{"compound": "HfWN", "space_group": "Cm", "method": "RPBE", "remark": "doubtful: it includes the strain energy of another functional's geometry", "formation energy per atom [eV per atom]": -0.6}
{"compound": "Ti2HfMoC4", "space_group": "P2/m", "method": "GGA-PBE", "formation energy per atom [eV per atom]": -0.7}
{"compound": "tetragonal Ba₂BiTaO₆", "space_group": "P4/mmm", "method": "GGA-PBE", "formation energy per atom [eV per atom]": -2.4}
{"compound": "WPI", "space_group": "P-6m2", "method": "LDA", "remark": "doubtful: it includes the strain energy of another functional's geometry", "formation energy per atom [eV per atom]": 0.1}
{"compound": "SnPb3S4", "space_group": "Cmmm", "method": "GGA-PBEsol", "formation energy per atom [eV per atom]": -0.5}
{"compound": "tetragonal Mn₂OS", "space_group": "P4̄m2", "method": "GGA-PBEsol", "formation energy per atom [eV per atom]": -1.0}
{"compound": "WMoS₂Se₂", "system": "freestanding sheet", "method": "PET-MAD-S 1.6 (machine-learned potential)", "formation energy per atom [eV per atom]": -0.8}
{"compound": "tetragonal IrCuAl₄", "space_group": "P4/mmm", "method": "GGA-PBE", "remark": "doubtful: it includes the strain energy of another functional's geometry", "formation energy per atom [eV per atom]": -0.3}
{"compound": "Si2GeSn", "space_group": "P3m1", "method": "GGA-PBEsol", "formation energy per atom [eV per atom]": 0.1}
{"compound": "cubic La₂TiVO₆", "space_group": "Fm3̄m", "method": "r²SCAN", "formation energy per atom [eV per atom]": -3.4}
{"compound": "WN", "space_group": "P63mc", "expt.": "WN (phase not stated): formation enthalpy -24 kJ/mol", "method": "PET-OMat-S (machine-learned potential)", "formation energy per atom [eV per atom]": -0.2}
{"compound": "monoclinic Pt₂PdNiSi₄", "space_group": "Pm", "method": "GGA-PBEsol", "formation energy per atom [eV per atom]": -0.7}
{"compound": "monoclinic Ga₇BN₈", "space_group": "Pm", "method": "PET-OMAD-S (machine-learned potential)", "formation energy per atom [eV per atom]": -0.6}
{"compound": "trigonal ordered ZnSe₀.₅Te₀.₅", "space_group": "P3m1", "method": "PET-MAD-S 1.6 (machine-learned potential)", "formation energy per atom [eV per atom]": -0.7}
{"compound": "rhombohedral IrCu₂Al", "space_group": "R3m", "method": "optB88-vdW", "formation energy per atom [eV per atom]": -0.2}
{"compound": "rhombohedral ordered ZnS₀.₈Se₀.₂", "space_group": "R3m", "method": "GGA-PBEsol", "formation energy per atom [eV per atom]": -0.8}
{"compound": "orthorhombic ZnCdSn₂O₄", "space_group": "Amm2", "method": "GGA-PBE", "formation energy per atom [eV per atom]": -1.1}
{"compound": "rhombohedral ordered Ti₀.₆Zr₀.₄N", "space_group": "R3̄m", "method": "PET-OMat-S (machine-learned potential)", "formation energy per atom [eV per atom]": -1.7}
{"compound": "tetragonal RuFe₂Ni", "space_group": "P4/mmm", "method": "SCAN", "remark": "doubtful: it includes the strain energy of another functional's geometry", "formation energy per atom [eV per atom]": 0.0}
{"compound": "tetragonal HgBa₂CdO₄", "space_group": "P4/mmm", "method": "GGA-PBE", "remark": "doubtful: it includes the strain energy of another functional's geometry", "formation energy per atom [eV per atom]": -1.6}
{"compound": "monoclinic CrAlB₃", "space_group": "Cm", "method": "GGA-PBEsol", "formation energy per atom [eV per atom]": -0.1}
{"compound": "monoclinic TaNb₅N₆", "space_group": "Cm", "method": "PET-OMAD-S (machine-learned potential)", "formation energy per atom [eV per atom]": -1.3}
{"compound": "trigonal Ga₅AlN₅Sb", "space_group": "P3m1", "method": "GGA-PBE", "remark": "doubtful: it includes the strain energy of another functional's geometry", "formation energy per atom [eV per atom]": -0.5}
{"compound": "rhombohedral Ni₆WO₁₂", "space_group": "R3̄", "method": "PBE+U", "formation energy per atom [eV per atom]": -1.1}
{"compound": "tetragonal TiNi", "space_group": "P4/nmm", "expt.": "TiNi (B2, Pm-3m): formation enthalpy -67 kJ/mol", "method": "vdW-DF2", "remark": "doubtful: it includes the strain energy of another functional's geometry", "formation energy per atom [eV per atom]": -0.3}
{"compound": "2H-SiC", "space_group": "P6₃mc", "system": "initial structure: wurtzite", "expt.": "SiC (phase not stated): formation enthalpy -15 kcal/mol (298 K)", "method": "GGA-PBE", "remark": "doubtful: it includes the strain energy of another functional's geometry", "formation energy per atom [eV per atom]": -0.2}
{"compound": "orthorhombic Rb₂MnO₂", "space_group": "Pbcn", "method": "PBE+U", "formation energy per atom [eV per atom]": -1.6}
{"compound": "tetragonal TlYSn₂O₆", "space_group": "I4̄2m", "method": "LDA", "remark": "doubtful: it includes the strain energy of another functional's geometry", "formation energy per atom [eV per atom]": -2.0}
{"compound": "hexagonal InB₃N₄", "space_group": "P6̄m2", "method": "rVV10", "formation energy per atom [eV per atom]": 0.8}
{"compound": "orthorhombic RuCuAl₂", "space_group": "Cmme", "method": "MACE-MPA-0 (machine-learned potential)", "formation energy per atom [eV per atom]": -0.5}
{"compound": "monoclinic LuAlO₃", "space_group": "Cm", "method": "PBE+D3(BJ)", "remark": "doubtful: it includes the strain energy of another functional's geometry", "formation energy per atom [eV per atom]": -3.3}
{"compound": "cubic PbSrFeBiO₆", "space_group": "F4̄3m", "method": "GGA-PBEsol", "remark": "not the ground state", "formation energy per atom [eV per atom]": -1.5}